Simulation summary

ωB97X-D3(BJ) predicts that the product complex of the gas-phase reaction WF6 + Si(OH)(OSiH3)3 → W(OH)F5 + SiF(OSiH3)3 (singlet; second reactant: a molecular model of a lone silanol; surface modeled: silica) has a tungsten–fluorine distance for the bond that the reaction cleaves of 5.95 Å, a Mayer bond order of the reaction's scissile W–F bond of 0.00, a silicon–oxygen distance for the bond that the reaction cleaves of 3.53 Å, a Mayer bond order of the reaction's scissile Si–O bond of 0.00, a W–O distance (bond formed in the reaction) of 1.81 Å and a tungsten-oxygen bond order from Mayer analysis for the bond that the reaction forms of 1.39. ωB97X-D3(BJ) predicts that the complex between the products WH2(O)F2 and HF of the gas-phase WH(O)F3 + H2 protolysis (singlet state) has a tungsten–fluorine distance for the bond that the reaction cleaves of 2.59 Å, a Mayer bond order of the reaction's scissile W–F bond of 0.14, a scissile H–H bond distance of 2.83 Å, a MBO(H–H), bond broken by the reaction of 0.00, a W–H distance (bond formed in the reaction) of 1.70 Å and a tungsten-hydrogen bond order from Mayer analysis for the bond that the reaction forms of 0.95.